Computed values

| formula | method | remark | formation energy (against HF(g), SiH4(g) and H2(g)) [eV] |
|---|---|---|---|
| SiF adsorbate on PtSi(011) with Si termination, indexed with axes b < a < c | optB88-vdW//rev-vdW-DF2 | the same calculation in rev-vdW-DF2 missed its lab check | -1.46 |